First-principles data

We ran LAK on r2SCAN geometries on a Zn atom (bonded to 4 O at 1.91 to 2.12 Å) in amorphous InGaZnO4 quenched at 3 K/ps (no defects, quench #7) (remark: such values missed their lab check; a learned potential made the glass; the sign means little, as η is near 1) and found that its C_Q (e²qQ/h) of ⁶⁷Zn is 23.1 MHz.